With r2SCAN, we obtain for InB2AsSb2 (P3m1) a min. optical phonon freq. at Γ (imag. as negative) of 23.04 cm-1. With PET-OMat-S (machine-learned potential), we obtain for Pb3SnO6 (R-3) (at 1.5 GPa) a min. optical phonon freq. at Γ (imag. as negative) of 50.90 cm-1.